First-principles data

We ran r2SCAN on Ga4Pd4Ca3 (I-43m) and found that its lightness in the CIE L*a*b* color space is 78, its a* value is 16, its CIELAB yellow-blue coordinate b* is 5 and its C*ab is 17.